compound & space group & system & method & remark & result \\
\hline
AgAlSnTe2S2 & C2 & - & r2SCAN & - & density 4.684 g/cm³; mean distance to the nearest neighbour 2.443 Å; lattice constant a 8.437 Å; lattice constant b 10.84 Å; lattice constant c 5.940 Å; β of the conventional cell 131.6 ° \\
ordered Ta$_{0.5}$Nb$_{0.5}$P & Pmm2, #25 & - & r²SCAN+rVV10+SOC & - & density of states within about 0.2 eV of the Fermi level 0.091 states/eV per atom \\
SnZn$_4$S$_5$ & Imm2, #44 & - & PBEsol & - & mean electron effective mass 0.68 m_e \\
CsTaO$_3$ (cesium tantalate) & Pm$\bar{3}$m, #221 & - & LDA & without LO-TO splitting & highest zone-center phonon frequency 430 cm-1 \\
MgScCu2 & P63/mmc & - & HSE06 & - & computed band gap 0.00 eV \\
orthorhombic NbTa2AsSb2 & Amm2 & - & r2SCAN & - & lowest optical phonon at the zone centre (negative if imaginary) 96.40 cm⁻¹ \\
VAu & P4/nmm, #129 & - & HSE06 & - & net magnetic moment 0.55 μB/atom \\
ordered Ir$_3$Si$_{0.5}$Ge$_{0.5}$ & I$\bar{4}$2m, #121 & - & r²SCAN+SOC & - & volume 14.0 Å³/atom \\
ordered AlTeBr$_{0.25}$Cl$_{0.25}$I$_{0.5}$ & P1, #1 & - & rVV10 & - & volume 35.1 Å³/atom \\
Sn$_6$SiO$_8$ & F$\bar{4}$3m, #216 & - & HSE06 & - & onset of strong absorption (10 per μm) 3.782 eV; reflectance at 589 nm 15.02 %; refractive index at 589 nm 2.266; extinction coefficient at 589 nm 0.000; refractive index at 193 nm 1.526; extinction coefficient at 193 nm 1.382 \\
MgPb3Se3Te & R3m & - & mBEEF & - & computed smallest direct gap 2.074 eV \\
SrCuPdGa2 & I-4m2 & - & r2SCAN & - & volume 19.7 Å³/atom \\
ordered Al$_{0.25}$In$_{0.75}$P$_{0.25}$As$_{0.75}$ & Cm, #8 & - & r2SCAN & - & volume 21.2 Å³/atom \\
AuCu$_4$Sb & F$\bar{4}$3m, #216 & - & HSEsol & - & computed band gap 0.00 eV \\
LiHg$_2$AlSe$_4$ & I$\bar{4}$, #82 & (110)-plane biaxial strain: +1% & PET-MAD-S 1.6+D3(BJ) (machine-learned potential) & - & energy relative to the unstrained cell 1.382 meV/atom; mean in-plane stress, positive in tension 0.825 GPa \\
ScAgSeTe & R$\bar{3}$m, #166 & at a pressure of 1 GPa & DD-r²SCANH & - & computed band gap 1.67 eV \\